r2SCAN predicts that Ge6PbSe8 (R-3) has a density of states within about 0.4 eV of the Fermi level of 0.359 states/eV per atom. PBEsol+D3(BJ) predicts that MgCu$_{2}$GeTe$_{4}$ (Pmm2) has a density of states within about 0.4 eV of the Fermi level of 0.270 states/eV per atom. rev-vdW-DF2 predicts that Y4Sn3Si5 (C2) has a density of states within about 0.4 eV of the Fermi level of 0.421 states/eV per atom. r2SCAN predicts that RhPdIn$_{2}$ (P4/mmm) (P4/mmm ordered phase, 67% dissimilar pairs) (remark: doubtful) has a density of states within about 0.4 eV of the Fermi level of 0.442 states/eV per atom and an energy relative to the Fm-3m order of -13.44 meV/atom.